Simulation summary

DFT-r2SCAN run on Y3PtCu3 in Imm2 finished: maximum ρλ over the transport axes = 18.2 ×10⁻¹⁶ Ω m²
DFT-r2SCAN run on YMg2Pd2 in I4/mmm, No. 139 finished: maximum ρλ over the transport axes = 13.9 ×10⁻¹⁶ Ω m²